First-principles data

formula, space group, system, functional, remark, result, experiment
Al₂TeS₂, I4₁md, -, r2SCAN+rVV10, -, ρ_calc 3.24 g/cm3; energy above the lowest-energy combination of other phases -8 meV atom⁻¹; cohesive energy (E_coh) 4.25 eV per atom, -
(221)-oriented Be₂Mo₂Ta surface, P4/mbm, -, r²SCAN, -, γ_surf 3.47 J m⁻², -
(111̄)-oriented MoGaO₃ surface, C2/c, -, r2SCAN+U, -, γ_surf 1.32 J m⁻², -
Sc2Zn, Pnma, -, "r2SCAN, with independent particles", -, imaginary part of the film's refractive index at 248 nm 1.46; 248 nm refractive index (RI) of the film 1.43, -
(114)-oriented Pt₄Ta₃ surface, I4/mmm, -, r²SCAN, -, work function Φ 4.38 eV, -
hexagonal antiperovskite Ba₃NaN, -, -, r²SCAN, -, enthalpy of formation -0.39 eV per atom, -
Sc₆CP₂, P2₁/c, -, GGA-PBEsol, -, bulk modulus B0 89 GPa, -
HfCo3Al2, P-3m1, (11-20) surface, r²SCAN, -, work function Φ 4.44 eV, -
Cd₃Ti₄, I4/mmm, -, GGA-PBEsol, -, enthalpy of formation -0.04 eV per atom, -
GaGe2As, I-42d, -, r2SCAN+rVV10, -, ρ_calc 5.25 g/cm3; energy above the lowest-energy combination of other phases 174 meV atom⁻¹; cohesive energy (E_coh) 3.60 eV per atom, -
Li2VOF4, Cmcm, -, r2SCAN+U, -, ρ_calc 2.92 g/cm3; energy above the lowest-energy combination of other phases 27 meV atom⁻¹, -
Bi₃Pd₁₂Y, P4/mmm, -, r²SCAN, -, enthalpy of formation -0.39 eV per atom, -
Ag2Mo2O7, P-1, -, r²SCAN, -, net spin moment 0.00 μB per atom, -
Sn₅GaMn₆Hf, P6̄m2, -, "r2SCAN+DMFT at 600 K with a fixed double counting, paramagnetic, with an assumed rate for phonons", -, DMFT resistivity at 600 K 224 μΩ·cm; thermoelectric power calculated within DMFT at 600 K -2.3 uV/K, -
ZnAl2GeN4, Pmn21, -, r2SCAN+D4, -, net spin moment 0.00 μB per atom, -
(001)-oriented YTeBr surface, Pmmn, -, r2SCAN+rVV10, -, γ_surf 0.11 J m⁻², -
Zn₂SrAs₂, P3̄m1, -, r²SCAN, -, enthalpy of formation -0.82 eV per atom, -
ZnBeTe2, I-42d, -, r2SCANh, -, computed band-gap energy 2.88 eV, -
GdK₂Cl₅, Pnma, -, HSE, -, computed smallest direct gap 6.13 eV; computed band gap with SOC 5.90 eV, -
Ti₂O₉P₂, C2/m, -, r²SCAN, -, energy above the lowest-energy combination of other phases -3 meV atom⁻¹, -
Si2Se, Pmmn, -, HSE, -, computed band-gap energy 0.20 eV, -
(201)-oriented Ti₈ON₃ surface, Cmmm, -, r²SCAN, -, work function Φ 3.20 eV, -
Sr3Al2As4, C2/c, -, "strained cells' levels (r2SCAN, without spin-orbit coupling)", -, hole deformation potential Ξh 2.4 eV, -
GaSc₃O₆, R3̄, -, "Meep, on r2SCAN with the gap of HSE06", -, metalens zone efficiency at 365 nm 56.3 %, -
Ca₄Te₃S, R3m, "temperature: 300, grain: 20", r²SCAN, -, "r2SCAN-BTE phonon thermal conductivity at room temperature, maximised over all directions 2.36 W m⁻¹ K⁻¹; directionally averaged lattice thermal conductivity κl at room temperature for a monoisotopic composition (Peierls–Boltzmann equation, r2SCAN) 1.90 W m⁻¹ K⁻¹; four-phonon contribution to the total scattering rate of heat-carrying phonons at room temperature (BTE, r2SCAN) 14.3 %; mean free path above which phonons carry half of the heat at room temperature (Boltzmann transport, r²SCAN) 10.8 nm; aa component of the lattice thermal conductivity tensor at room temperature (BTE with r2SCAN force constants) 2.36 W m⁻¹ K⁻¹; BTE-calculated b-direction phonon thermal conductivity κph at room temperature in r2SCAN 2.36 W m⁻¹ K⁻¹", -
ZrBi₁₂O₂₀, I23, -, r2SCANh, without LO-TO splitting, maximum zone-center phonon frequency (no LO-TO splitting) 689 1/cm, -
Al₃ZnZr₂, R3̄m, -, r2SCAN+rVV10, -, ρ_calc 5.30 g/cm3; energy above the lowest-energy combination of other phases -20 meV atom⁻¹; cohesive energy (E_coh) 4.73 eV per atom; density of states at the Fermi level 0.42 per eV per atom, -
CuBaSiTe₃, Pc, -, r2SCANh, -, computed band-gap energy 2.37 eV, CuBaSiTe3 (monoclinic): band gap 1.65 eV
(132̄)-oriented V₅C₂ surface, P1̄, -, r²SCAN, -, γ_surf 3.10 J m⁻², -
VMnS₃, P1̄, -, r²SCAN, -, V/N 17.8 A^3/atom, -
V₂NbB₄, Immm, -, r²SCAN, -, V/N 9.1 A^3/atom, -
Nb₅Ti₂, C2/m, -, r²SCAN, -, V/N 17.7 A^3/atom, -